[r2SCAN+rVV10] clean GaAs(110) (ε∥ = +3.0%), neutral In atom on Ga's site, 1.44 nm² slab cell: Bader charge of the In atom (in the top atomic layer) = 0.75 e, Bader charge of the In atom (in the second atomic layer) = 0.80 e, Bader charge of the In atom (in the third atomic layer) = 0.80 e, Bader charge of the In atom (in the fourth atomic layer) = 0.82 e, Bader charge of the In atom (in the sixth atomic layer) = 0.82 e